Q: What does HSE06 give for the V_{Sn} defect in rutile tin(IV) oxide (P42/mnm) (charge -3, spin 1/2, about C1 symmetry, nucleus: Sn with 6 O at 2.06 to 2.07 Å, 3.56 Å from the atom with the most spin) (remark: the isotropic part lacks core polarization)?
A: The isotropic component of the tin-119 hyperfine tensor is 23.5 MHz and the axial component b of the tin-119 hyperfine tensor (A∥ = A_iso + 2b) is -0.87 MHz.

Q: What does r²SCAN on HSE06 geometries give for a nearest-neighbor Sn_{In}–Zn_{Ga} pair in monoclinic indium gallium zinc oxide (P2/m) (Ga and Zn ordered in rows, charge +1, spin 1/2, on the In site with 6 O at a mean 2.19 Å, about Cs symmetry, nucleus: Sn with 6 O at 2.07 to 2.11 Å, part of the defect, 5.81 Å from the atom with the most spin) (remark: the isotropic part lacks core polarization)?
A: The isotropic component of the tin-119 hyperfine tensor is 17.2 MHz and the axial component b of the tin-119 hyperfine tensor (A∥ = A_iso + 2b) is -0.20 MHz.

Q: What does HSE06 give for Sn on Si's site next to interstitial H in diamond cubic Si (Fd-3m) (charge 0, spin 1/2, about C3v symmetry, nucleus: Sn with 4 Si at 2.55 to 2.83 Å, part of the defect and with the most spin) (remark: this charge is never the stable one; sensitive to the k-mesh; the isotropic part lacks core polarization)?
A: The isotropic component of the tin-119 hyperfine tensor is -1586 MHz and the axial component b of the tin-119 hyperfine tensor (A∥ = A_iso + 2b) is -289 MHz.

Q: What does r²SCAN on HSE06 geometries give for Sn on Si's site next to interstitial H in alpha-quartz SiO2 (P3221) (charge 0, spin 1/2, about C1 symmetry, nucleus: Sn with 3 O at 1.94 to 2.01 Å, part of the defect and with the most spin) (remark: the isotropic part lacks core polarization)?
A: The isotropic component of the tin-119 hyperfine tensor is -15361 MHz and the axial component b of the tin-119 hyperfine tensor (A∥ = A_iso + 2b) is -263 MHz.